HfO2(-111) (monoclinic, clean surface), surface Hf atom (bonded to 6 O, and to N of the adsorbate; 0.9 Å below the adsorbate-free surface's top heavy atom; one of 3 alike) beside the adsorbed product of the step HfCp(NMe2)3 → Hf(C5H5)(NMe2)2* + NMe2*, surface concentration Γ = 0.76 nm⁻²; r2SCAN ΔSCF on r2SCAN+rVV10 geometries (remark: its lab check passed, but had no case like this; the product may have lower forms; less sure for a transition metal in a compound); Hf 4f7/2 binding energy shift relative to the substrate peak: -0.10 eV; initial-state part of BE(Hf 4f7/2) − BE(substrate Hf 4f7/2): -0.08 eV; final-state relaxation term in BE(Hf 4f7/2) − BE(substrate Hf 4f7/2): -0.02 eV